DFT results

## Ge (Fd-3m) with Be on 3.12% of the Ge sites (1.4×10²¹ cm⁻³), periodic array of neutral dopants, at the undoped r2SCAN lattice, no spin-orbit coupling, conduction band edge taken at L
HSE06 on r²SCAN geometries results
remark: not checked against measurements
position of the Γ conduction-band minimum relative to Ec before doping: -0.047 eV
change in Γ-valley energy upon doping, measured from the conduction band edge: 0.098 eV
undoped-host conduction valley offset from the CBM at 0.81 along Γ→X: 0.323 eV
shift in CB valley position relative to EC after doping, at 0.81 of the distance from the zone center to X: -0.049 eV

## diamond-cubic Ge (Fd-3m), vacancy of Ge next to interstitial H, at the measured lattice, charge 0, spin 1/2, about Cs symmetry
HSE06 results
remark: probably depends on the cell's size; sensitive to the k-mesh
total germanium spin population: 0.96 electrons
total hydrogen spin population: 0.03 electrons

## HBr adsorbed on a fluorinated anatase TiO2(001) surface with 4.7 F per nm² in terminal (singly coordinated) sites, intact molecule, surface coverage 0.78 nm^-2
ωB97M-V//r²SCAN+rVV10 results
remark: not checked against measurements; the real surface's reconstruction is left out
binding energy to the surface (negative if bound): -0.31 eV

## amorphous SiO2 with 4.1 OH per nm², band of the Si-O stretch of OH bonded to Si (mixed with the bend of OH bonded to Si; motion of the slab's own bonds; the lower in wavenumber of 2 such; one mode per cell) at the reacting site before the step O-H* + (O)2MoCl3* → (O)3MoCl2* + HCl (earlier: MoCl5 binds at O-H and loses Cl as HCl, then the grafted group loses Cl as HCl to another O-H), 1.5 nm² cell
r²SCAN+rVV10 results
remark: not checked against measurements; one small patch, and a learned potential made the glass; noisy force constants
IR intensity per cell with the field normal to the surface: 3.5 km/mol